First-principles data

Al on the B site (AlB) in K3YB2O6 [Pnnm] (25% Al substitution) was studied in GLLB-SC, where its calculated widest band gap in the vicinity of the Fermi level equals 6.433 eV and its calculated energy gap between occupied and unoccupied states equals 6.433 eV.

Within HSE06, Ba2Sc2CuAgSe6 [Pm] is found to have a D_calc of 5.457 g/cm³, a mean distance to the closest neighbouring atom of 2.721 Å, a lattice constant a of 8.437 Å, a unit-cell edge length b of 4.094 Å, a lattice parameter c of 9.303 Å and a conventional unit cell angle β of 107.0 deg.

Within optPBE-vdW, the (11-20) surface of La3As2S [P-3m1] (12.8 Å thick film) is found to have a work function Φ of 3.06 eV.

The (11-20) surface of ordered In0.2Ga0.8P0.2Sb0.8 [R3m] (4.3 Å thick film) was studied in r²SCAN, where its mean distance to the closest neighbouring atom equals 2.538 Å, its slab thickness d between the centres of the outermost atoms equals 3.226 Å and its minimum interatomic distance equals 2.291 Å.

The (11-20) surface of VWAl [P3m1] (10.8 Å thick film) was studied in vdW-DF-C09, where its work function Φ equals 4.43 eV.

Within HSE06, the (100) surface of BaAuAgGe2 [I-4m2] (4.6 Å thick film) is found to have a mean density of states in a window of roughly ±0.2 eV centred on EF of 0.571 states/eV per atom.

Within TASK, a neutral K vacancy in KNa2AsI6 [R3] (40-atom cell) is found to have a net magnetic moment of the simulation cell (spin only) of 1 Bohr magnetons and a maximum local spin moment of 0.057 Bohr magnetons.

Within vdW-DF-C09, Li on the Na site (LiNa) (site 2 of 2) in KNa2BiBr6 [R3] (1-in-6 replacement) is found to have a calculated widest band gap in the vicinity of the Fermi level of 3.443 eV and a calculated energy gap between occupied and unoccupied states of 3.443 eV.

Within GGA-PBEsol, LaNiCu2 [R3m] is found to have a ΘD (elastic) of 259.1 K.

Sn on the Bi site (SnBi) in Pt2BiSe3 [R-3m] (1-in-4 replacement) was studied in LDA, where its mean density of states in a window of roughly ±0.4 eV centred on EF equals 0.423 states/eV per atom.

Within GGA-PBEsol, the (100) surface of ordered In0.8Al0.2As [I-4] (14.2 Å thick film) is found to have an electron affinity (EA) of 3.96 eV.

Within r²SCAN, a neutral O interstitial in In3Ga2Al3P8 [Pm] (32-atom cell, from the pure elements) is found to have an energy of formation of -2.09 eV.

Within r²SCAN+D3(BJ), the (11-20) surface of Ti4SbN2S [P-6m2] (4.8 Å thick film) is found to have a mean density of states in a window of roughly ±0.2 eV centred on EF of 0.544 states/eV per atom.

Ag on the Au site (AgAu) (4-fold site) in BaAu3Ge [C2/m] (1-in-18 replacement) was studied in MS-B86bl, where its mean density of states in a window of roughly ±0.4 eV centred on EF equals 0.367 states/eV per atom.

Within mTASK, Br substituting for O (site 2 of 3) in Al4CO4 [Cmc21] (1 in 16) is found to have a net magnetic moment of the simulation cell (spin only) of 0.997 Bohr magnetons and a maximum local spin moment of 0.066 Bohr magnetons.

Within HSE06, Sr on the Mg site (SrMg) in Ca2MgRuO6 [C2/m] (1-in-4 replacement) (remark: doubtful: it includes the strain energy of another functional's geometry) is found to have an energy of substitution of 1.35 eV.

La3YBiSb3 [Amm2] was studied in GGA-PBEsol, where its average volume per atom equals 32.7 Å³ per atom.

ordered Li3Ba2Ta0.5Nb0.5N4 [C2] was studied in HSE06, where its formation enthalpy equals -0.93 eV per atom.

An isolated sheet of HfTaSe2Te2 [P2/m] (number of layers: 2) was studied in r²SCAN+rVV10+SOC, where its mean density of states in a window of roughly ±0.2 eV centred on EF equals 0.448 states/eV per atom.

The (010) surface of Sr2Ni2Sn2N [C2/m] (8.3 Å thick film) was studied in GGA-PBEsol, where its mean density of states in a window of roughly ±0.2 eV centred on EF equals 0.686 states/eV per atom.

The (100) surface of Cs2SnCl3Br [I4mm] (11.0 Å film) was studied in r²SCAN+SOC (remark: doubtful: it includes the strain energy of another functional's geometry), where its surface energy equals 0.10 J/m2.

Within MACE-MPA-0 (machine-learned potential), Zr2PtGe [P21/m] is found to have a B0 of 129 GPa.

An isolated sheet of SnTeS4 [P2/m] (number of layers: 4) was studied in rVV10, where its calculated band gap equals 0.65 eV.

Zn on the Bi site (ZnBi) in LiSn2BiSe4 [P2/m] (1-in-4 replacement) was studied in r²SCAN (remark: doubtful), where its energy of substitution equals -0.04 eV.

Se on the N site (SeN) in RuCd2C6N6 [P-31m] (1-in-18 replacement) was studied in evGW@r²SCAN (remark: doubtful), where its calculated widest band gap in the vicinity of the Fermi level equals 2.467 eV.

A (100)-oriented film of ordered Mg0.25Zn0.75O (about 11 Å thick, with tin in place of the outermost zinc) was studied in GGA-PBEsol, where its electron affinity (EA) equals 3.21 eV.

The (001) surface of BiGaO3 [P21/c] (7.5 Å thick film) was studied in HISS+SOC, where its electron affinity (EA) equals 2.45 eV.

TaMoC2 [P2] was studied in GGA-PBEsol, where its B0 equals 338 GPa.

The (010) surface of aluminum antimonide [Cm] (4.8 Å thick film) was studied in GGA-PBEsol (remark: doubtful), where its mean density of states in a window of roughly ±0.2 eV centred on EF equals 0.345 states/eV per atom.

The (010) surface of ScAuSnS2Se [Cmcm] (21.0 Å thick film) was studied in r²SCAN+SOC (remark: doubtful: it includes the strain energy of another functional's geometry), where its surface energy equals 0.26 J/m2.

Within r²SCANh, a neutral Cu interstitial in TaVO5 [Pmc21] (28-atom cell) is found to have a calculated widest band gap in the vicinity of the Fermi level of 0.746 eV, a calculated energy gap between occupied and unoccupied states of 0.244 eV, a net magnetic moment of the simulation cell (spin only) of 1 Bohr magnetons and a maximum local spin moment of 0.692 Bohr magnetons.

A neutral Mg vacancy (site 3 of 3) in Mg3ZrIr4 [P4/mmm] (32-atom cell, from the pure elements) was studied in GAM (remark: doubtful: it includes the strain energy of another functional's geometry), where its energy of formation equals 3.39 eV.